First-principles data

DFT (r2SCAN) gives a complex of N at an interstitial site and N at an interstitial site in monoclinic HfO2 (space group P2_1/c) (net charge +2, oxygen site of coordination number 3, defect symmetry C1) a length of the defect's N-N bond of 1.218 Å and a total spin magnetic moment of 0 Bohr magnetons.